| Compound | Case | Functional | Remark | Core-level Hf 4f7/2 binding-energy shift (relative to the substrate's own line) [eV] |
|---|---|---|---|---|
| amorphous HfO2 with 6.7 F per nm² | surface Hf atom (bonded to 5 O and F, and to O of the adsorbate; 3.3 Å below the adsorbate-free surface's top heavy atom) beside intact adsorbed acetylacetone (enol), coverage 0.84 per nm² | PBEsol ΔSCF on r2SCAN+rVV10 geometries | its lab check passed, but had no case like this; one small patch, and a learned potential made the glass; the surface is metastable, as it has a lower form; less sure for a transition metal in a compound | 0.64 |